Simulation summary

| Formula | Symmetry | Case | Functional | Density of states within about 0.2 eV of the Fermi level [states/eV per atom] |
|---|---|---|---|---|
| Ir4Ni | R-3m | -3% biaxial strain in the (0001) plane, other dimensions held | LDA | 1.104 |